Computed values

When a neutral Se-on-S antisite defect (Se<sub>S</sub>) (site 1 of 4) in trigonal Cd<sub>3</sub>Zn<sub>5</sub>S<sub>4</sub>Se<sub>4</sub> (space group P3m1) (48-atom cell) is calculated with r2SCAN, the average outward breathing displacement of the defect's nearest neighbours is 0.088 angstrom and the largest displacement of a host atom is 0.105 angstrom.

When a nanosheet of rhombohedral SnGeO<sub>3</sub> (space group R-3) (2 layers) is calculated with r²SCAN+rVV10, the average electron effective mass is 0.71 m₀.

We ran TM on the (110) surface plane of cubic SrAgBi (space group F-43m) (7.5 Å film) and found that its conduction band minimum below the vacuum level is 3.41 eV.

When trigonal ordered In<sub>0.5</sub>Ga<sub>0.5</sub>Se (space group P3m1) is calculated with rev-vdW-DF2, the cell volume per atom is 27.3 Å3/atom.

We ran r2SCAN on the (110) surface plane of tetragonal FeCo<sub>5</sub> (space group P4/mmm) (5.2 Å film) (remark: doubtful: it includes the strain energy of another functional's geometry) and found that its surface energy σ is 2.46 J/m^2.

We ran r2SCAN on a substitutional Bi impurity at the Pb site (Bi<sub>Pb</sub>) (site 1 of 4) in triclinic Pb<sub>7</sub>Se<sub>2</sub>Te<sub>5</sub> (space group P-1) (1 in 14) and found that its calculated widest DOS gap near the Fermi level E<sub>F</sub> is 0.815 eV and its calculated E<sub>gap</sub> (HOMO-LUMO) is 0.000 eV.

When a film with its surfaces parallel to the (110) planes of GdPdBi (about 12 Å thick) is calculated with r2SCAN, the magnetization M is 2.34 Bohr magnetons per atom.

When the (11-20) surface plane of hexagonal Sc<sub>2</sub>AsTe (space group P6<sub>3</sub>/mmc) (9.8 Å film) is calculated with HSE12, the calculated band-gap energy is 0.00 eV.

When a neutral Sb monovacancy (V<sub>Sb</sub>) (5-fold site) in tetragonal Ba<sub>2</sub>Cu<sub>4</sub>SnSb<sub>3</sub> (space group P-4m2) (30-atom cell) is calculated with BEEF-vdW, the mean density of states in a window of roughly ±0.4 eV centred on E<sub>F</sub> is 0.380 states/eV per atom.

We ran r2SCAN on the (100) surface plane of monoclinic Ca<sub>2</sub>Pd<sub>3</sub>Sb<sub>2</sub> (space group C2/m) (9.9 Å film) and found that its average nearest-neighbor distance is 2.810 angstrom, its distance between the top and bottom atomic planes of the slab is 8.206 angstrom and its smallest interatomic separation is 2.683 angstrom.

We ran MACE-MPA-0 (machine-learned potential) on tetragonal Zr<sub>2</sub>Ni<sub>2</sub>Sb (space group P4/mbm) and found that its bulk modulus B is 122 GPa.

We ran HSE06 on the (010) surface of Sc5PS4 (space group Immm) (10.3 Å film) and found that its calculated band-gap energy is 0.00 eV.